Computed values

crystal & system & theory & remark & result \\
\hline
Si(100) 2×1 with both atoms of every dimer bearing one F & etch step (*Ge)SiF3 + HF(g) → *GeH + SiF4(g) (HF breaking the last Si-Ge back bond; once the site has reacted with 2 F2; Ge in place of three of the site's Si neighbours), lateral cell area of 1.18 nm² & RPBE//r²SCAN+rVV10 & not checked against measurements & ΔE$_{ads}$ before reaction (negative if bound) 0.05 eV; reaction energy ΔE = E(separated products) − E(separated reactants) -1.84 eV \\
a-SiO$_2$ with 4.1 OH/nm² & etch step (*O)2SiF2 + H2O(g) → (*O)SiF2(OH) + *OH (H2O breaking the Si-O back bond; once the site has reacted with 1 HF), initial bond lengths at one Si site: Si–F 1.57 and 1.58 Å, Si–O 1.59 and 1.61 Å, cell area 1.45 nm² & r²SCAN+rVV10 & not checked against measurements; one patch of a glass that a learned potential made; one site of one small amorphous model; the surface is metastable, as it has a lower form & ΔE$_{ads}$ before reaction (negative if bound) -0.72 eV; energy of reaction, separated reactants to product -0.20 eV; ΔE$_{rxn}$ (separated reactants → product, most favourable site found) -0.51 eV \\